Calculated properties

We ran optB86b-vdW on Sr2Fe2OS2Cl2 (I4/mmm) (+2% [001] uniaxial strain) and found that its net magnetization is 0.9 μ_B/atom. We ran DFT-HSE06 on Cs3TlF4 (R3m) (+1% biaxial strain in the (0001) plane) and found that its perpendicular strain ε⊥ along the (0001) normal is -1.034 %. We ran DFT (LDA) on Zr6ZnSn (Pm-3) and found that its volume is 20 A^3/atom. When Be4SeO3 (P-43m) is calculated with DFT-PBEsol, the volume is 9 A^3/atom. When Ta4NiCo (I422) (+0.5% [001] uniaxial strain) is calculated with DFT-HSE06, the computed Eg is 0.0 eV. When LaGa3 (Pmmn) is calculated with DFT-r2SCAN, the volume is 22 A^3/atom. When ZrNiAl-type LaPdSn is calculated with vdW-DF-cx, the volume is 24 A^3/atom. When Au6In (C2/m) is calculated with DFT-PBEsol, the K0 is 155 GPa. When Mg2AgInSe4 (I-42m) (at 2 GPa) is calculated with DFT-r2SCAN, the volume is 26 A^3/atom. When CsRb4I2Cl3 (Immm) is calculated with DFT-HSE06, the volume is 44 A^3/atom. When In4AlPAs4 (R3m) (-2% [11-20] uniaxial strain) is calculated with AK13, the computed Eg is 1.1 eV. We ran DFT-HSE06 on Sr2MoO5 (C2) (at 6 GPa) and found that its lowest Γ-point phonon frequency excluding acoustic modes (imaginary reported as negative) is 128.9 cm-1.